Task: estimate the SCAN result for RhPtO$_{4}$ [No. 65].
Answer: electronic DOS in a window of about ±0.4 eV centered on the Fermi energy 0.502 states/eV per atom

Q: What does PET-OMat-S (machine-learned potential) give for neutral Te$_\text{i}$ in frohbergite (iron ditelluride) (Fe-rich limit, 24-atom supercell)?
A: The defect formation energy is 5.67 eV.

Task: estimate the r2SCAN meta-GGA result for neutral Ti$_\text{i}$ in Ti$_{5}$Se$_{4}$ [No. 87] (Ti-rich limit, 27-atom supercell).
Answer: defect formation energy 0.76 eV

Q: What does optB88-vdW give for neutral Ti$_\text{i}$ in 1T-titanium disulfide [No. 164] (Ti-rich limit, 27-atom supercell)?
A: The defect formation energy is -2.75 eV.

Task: estimate the DFT (PBEsol) result for a (100) surface slab of MoTaGe2Si2 (≈8-Å-thick layer with the outermost Ge substituted by Pd, indices in the ordered crystal's lattice basis).
Answer: avg. NN distance r$_{NN}$ 2.613 Å, thickness d from the bottommost to the topmost atom 7.008 Å and minimum distance d$_{min}$ from a substitution site to any atom in the rest of the slab 2.735 Å

Q: What does r2SCAN meta-GGA give for CdCoC$_{2}$O$_{6}$ [No. 148]?
A: The ΔH$_{f}$ is -1.47 eV atom⁻¹.

Task: estimate the PET-MAD-S 1.6 (machine-learned potential) result for the (100) InGaN$_{2}$ surface [No. 31] (d$_{slab}$ = 6.7 Å).
Answer: surface energy per unit area 1.45 J/m2

Q: What does DFT (PBEsol) give for the (11-20) Ga$_{3}$PAs$_{2}$ surface [No. 156] (d$_{slab}$ = 7.9 Å)?
A: The computed minimum vertical band gap is 1.443 eV.

Q: What does HSE06@PBE give for a nanosheet of ZnSiCl$_{6}$?
A: The electron affinity χ is 3.22 eV.

Q: What does DFT (PBE) give for the (001) rock-salt silver bromide surface (d$_{slab}$ = 5.8 Å)?
A: The electron affinity χ is 4.46 eV.
Experimentally, AgBr (Fm-3m) has an electron affinity of 3.5 eV (p-type).

Q: What does DFT-LDA give for neutral V$_\text{Al}$ (site 1 of 2) in Ga$_{2}$AlN$_{3}$ [No. 156] (36-atom supercell, referenced to the pure elements) (remark: doubtful: it includes the strain energy of another functional's geometry)?
A: The defect formation energy is 9.64 eV.

Task: estimate the MACE-MPA-0 (machine-learned potential) result for InAlPAs [No. 31].
Answer: ΔH$_{f}$ -0.38 eV atom⁻¹

Q: What does vdW-DF-C09 give for a neutral indium-on-selenium antisite defect in trigonal In4TeSeS2 [P3m1] (32-site supercell, all Δμ = 0 relative to the elemental phases) (remark: doubtful: it includes the strain energy of another functional's geometry)?
A: The defect formation energy is 2.61 eV.

Task: estimate the SCAN result for a sheet of Mo2SeS3.
Answer: electron affinity χ 4.27 eV

Task: estimate the PBE+D3(BJ) result for a nanosheet of Bi$_{2}$Sb$_{2}$S$_{3}$Te$_{3}$ [No. 8] (number of layers: 2).
Answer: valence band maximum below the vacuum level 5.07 eV

Q: What does DFT (PBEsol) give for dititanium nitride [No. 166]?
A: The electronic DOS in a window of about ±0.2 eV centered on the Fermi energy is 0.789 states/eV per atom and the ⟨v$_{F}$⟩ is 3.083 10⁵ m/s.